Simulation summary

| Crystal | Space group | System | Functional | Energy relative to the R3m structure [meV/atom] |
|---|---|---|---|---|
| 4H-CSi | P63mc | started as P63mc (form 1) | PET-OMAD-S (machine-learned potential) | 0.27 |
| sphalerite (SZn) | - | - | r²SCAN | -1.07 |